Calculated properties

formula, symmetry, functional, result
RbPdS₂O₈, "C2/m, #12", r2SCAN, E(VB) − E(VB−1) in the spin channel of the valence-band maximum 0.23 eV
TiFeNaTe₃, "P1̄, #2", r2SCAN, E(VB) − E(VB−1) in the spin channel of the valence-band maximum 0.01 eV
Tl₂Mn(H₂P₂O₇)₂·2H₂O, "P1̄, #2", r2SCAN+U, E(VB) − E(VB−1) in the spin channel of the valence-band maximum 0.05 eV; energy separation between the spin-up and spin-down valence-band maxima 1.52 eV
CuRbICl₆, "C2, #5", r2SCAN+rVV10, E(VB) − E(VB−1) in the spin channel of the valence-band maximum 0.27 eV
AmP3O9, C2221, r2SCAN, E(VB) − E(VB−1) in the spin channel of the valence-band maximum 0.11 eV
Ga₂NiTeO₆, "C2/c, #15", r2SCAN+U, E(VB) − E(VB−1) in the spin channel of the valence-band maximum 0.02 eV
K₂FeSO₄F₃, "Pbcn, #60", r2SCAN+U, E(VB) − E(VB−1) in the spin channel of the valence-band maximum 0.00 eV
SnFeLaCaO₆, "Pc, #7", r2SCAN+U, E(VB) − E(VB−1) in the spin channel of the valence-band maximum 0.00 eV
Ru₃Na₂O₈, "C2/m, #12", r2SCAN, E(VB) − E(VB−1) in the spin channel of the valence-band maximum 0.17 eV
4H-MnBaO₃, -, r2SCAN+U, E(VB) − E(VB−1) in the spin channel of the valence-band maximum 0.12 eV
Cu₂NdNaF₈, "I422, #97", r2SCAN, E(VB) − E(VB−1) in the spin channel of the valence-band maximum 0.00 eV
PuIn₂CsCl₆, "P1, #1", r2SCAN+rVV10, E(VB) − E(VB−1) in the spin channel of the valence-band maximum 0.20 eV; energy separation between the spin-up and spin-down valence-band maxima 0.93 eV
KCmSe2, R-3m, r2SCAN+rVV10, E(VB) − E(VB−1) in the spin channel of the valence-band maximum 0.00 eV
PuNaRb₂O₄, "P2/m, #10", r2SCAN, E(VB) − E(VB−1) in the spin channel of the valence-band maximum 0.11 eV
K₃PuO₄(OH)₂·2H₂O, "P2₁/c, #14", r2SCAN, E(VB) − E(VB−1) in the spin channel of the valence-band maximum 0.00 eV; energy separation between the spin-up and spin-down valence-band maxima 0.02 eV
Al₂Ga₂Fe₂Ba₃O₁₂, "P2₁, #4", r2SCAN+U, E(VB) − E(VB−1) in the spin channel of the valence-band maximum 0.01 eV
Na2RhNpSe4, P2/m, r2SCAN, E(VB) − E(VB−1) in the spin channel of the valence-band maximum 0.24 eV
CoMg₁₄SrO₁₆, "Pmmm, #47", r2SCAN+U, E(VB) − E(VB−1) in the spin channel of the valence-band maximum 0.00 eV
CoSr₃N₃, "P6₃/m, #176", r2SCAN, E(VB) − E(VB−1) in the spin channel of the valence-band maximum 0.01 eV
FeAg₃F₈, "P1, #1", r2SCAN+U, E(VB) − E(VB−1) in the spin channel of the valence-band maximum 0.30 eV
Np₂RbCs₃Te₆, "C2/m, #12", r2SCAN+rVV10, E(VB) − E(VB−1) in the spin channel of the valence-band maximum 0.08 eV
CuKF₃, "P4/mbm, #127", r2SCAN, E(VB) − E(VB−1) in the spin channel of the valence-band maximum 0.00 eV
Cs3Bi2PuS6, C2/m, r2SCAN+rVV10, E(VB) − E(VB−1) in the spin channel of the valence-band maximum 0.14 eV; energy separation between the spin-up and spin-down valence-band maxima 1.15 eV
V2O2F3, Cc, r2SCAN+U, E(VB) − E(VB−1) in the spin channel of the valence-band maximum 0.00 eV